Simulation summary

pristine (-111) facet of m-HfO2, C atom (in C4H10Ga; bonded to 2 H, C and Ga; one of 2 alike) of the adsorbed product of the step GaEt3 → GaEt2* + Et*, adsorbed at an areal density of 0.76/nm² by r2SCAN+rVV10 (remark: the product may have lower forms) → r(C-H) 1.09 Å, interatomic distance between bonded C atoms 1.53 Å, r(C-Ga) 1.97 Å, vertical offset Δz from the highest non-H atom of the pre-adsorption surface 2.2 Å
4H-silicon carbide, Cl_C-P_C, 4H polytype, charge -1, spin 1/2, on the hexagonal site of C and the quasi-cubic site of C, about C1 symmetry, nucleus: Si with 4 C at 1.88 to 1.89 Å, 2.68 Å from the atom with the most spin by r2SCAN on HSE06 geometries (remark: probably depends on the cell's size) → integrated spin magnetization in the atom's Voronoi volume 0.057 electrons
the reaction CH3OH* → CH3O* + H* on Mo(110) precovered with 8.0 O per nm², 1.12 nm² cell by harmonic transition-state theory on optB88-vdW//rev-vdW-DF2 (remark: the same calculation in rev-vdW-DF2 missed its lab check on clean surfaces' barriers; any barrier to entering the layer is left out) → log10 of the reactive sticking probability at 300 °C, assuming no blocking by the layer -0.3
amorphous In-Ga-Zn oxide (In:Ga:Zn = 3:2:1), O atom (bonded to 1 In and 2 Ga; 3.82 Å from the defect) at an O vacancy (charge 0; the missing O was bonded to 1 In and 2 Ga; nearest metals In at 1.7 Å, Ga at 1.8 Å, Ga at 2.6 Å, Ga at 3.1 Å and In at 3.8 Å) by r2SCAN meta-GGA (remark: not checked against measurements; a learned potential made the glass; with the core hole its sign may differ) → initial-state contribution to the O 1s binding energy shift from the average over O atoms in the defect-free film 0.10 eV, initial-state O 1s core-level binding energy shift relative to the same atom in the defect-free structure 0.01 eV
AlN (aluminum nitride), Ca_Al-Ca_Al, ground-state configuration in each charge state by DD-r2SCAN (remark: the spin is unsure; not checked against measurements) → (+/0) CTL above the VBM 1.15 eV, ∂(ε(+1/0) − E_VBM)/∂P -1 meV/GPa, pressure derivative of the (+1/0) level depth below the conduction-band minimum 45 meV/GPa
HfB2 (hafnium diboride) (P6/mmm), F bound to the B vacancy, F neighboring 3 Hf and 4 B, vacancy creation included, reference states: F2(g) for added F, elemental boron for removed B by r2SCAN meta-GGA (remark: not checked against measurements) → heat of solution without zero-point correction 2.73 eV, ZPE-corrected solution energy 2.79 eV
short-circuited WN/wz-Ga0.67Sc0.33N/WN heterostructure (W-terminated electrodes, all layers (0001)-oriented), film 8 cation planes thick, ordered alloy with zigzag chains of the rarer cation, NiAs-type WN electrodes strained to fit it, single polarization domain by PBEsol on r2SCAN+rVV10 geometries (remark: the same calculation in HSE06 missed its lab check; an interface reacted) → n-type Schottky barrier with polarisation pointing away from the interface 0.88 eV, electron Schottky barrier height with polarization pointing toward the interface 0.86 eV, hole barrier height for polarization directed away from the interface 2.13 eV, hole barrier height for polarization directed toward the interface 2.15 eV
gaseous chlorine monofluoride (ClF), F atom (bonded to Cl), isolated molecule by all-electron r2SCAN ΔSCF on r2SCAN+rVV10 geometries → F 1s binding energy minus that of F bonded to H in gaseous HF 0.16 eV
bare In0.5Ga0.5As(110) slab, etch step COF2(g) → COF (on 1 As) + F (on 1 In) (COF2 breaking its C-F bond), cell area 1.46 nm² by r2SCAN+rVV10 (remark: not checked against measurements; the alloy is an ordered stand-in) → energy of the product state with respect to the non-interacting reactants -0.85 eV
amorphous oxide with a metal composition of In:Ga:Zn = 2:3:1, O atom (bonded to 3 Ga; 2.67 Å from the defect) at an O vacancy holding one H (charge +1; as H on metal; the missing O was bonded to 1 In and 2 Ga; nearest metals Ga at 1.8 Å, In at 1.9 Å, Ga at 2.8 Å, Ga at 3.3 Å and Ga at 3.4 Å) by r2SCAN meta-GGA (remark: such values missed their lab check; a learned potential made the glass; the sign means little, as η is near 1) → ¹⁷O quadrupole coupling C_Q (eQV_zz/h) -2.94 MHz, asymmetry parameter of the nuclear quadrupole interaction 0.97
interstitial O near the Si(111)/SiO2 interface, on the a-SiO2 side, 6.2 Å from interface 1, bonds to Si: 2 at charge 0, 2 at charge -2 by HSE06 hybrid DFT (remark: one site in one model; shallow levels aren't counted; includes a wider rearrangement of the stack; the defect moves or rebonds away from this site; its depth differs with its charge) → stable charge state q for E_F = E_V (Si) 0.00 e, stable charge q with the Fermi energy at the bottom of the Si conduction band -2 e
rutile TiO2 (P42/mnm), Os on Ti's site, charge 0, spin 1, about D2h symmetry, nucleus: Ti with 6 O at 1.92 to 1.97 Å, 3.59 Å from the atom with the most spin, mean of 4 alike by PBEsol on HSE06 geometries (remark: hardly checked against measurements for such a metal) → ⁴⁷Ti isotropic hyperfine coupling constant 0.47 MHz, A_dip(⁴⁷Ti) (A∥ = A_iso + 2A_dip) 0.12 MHz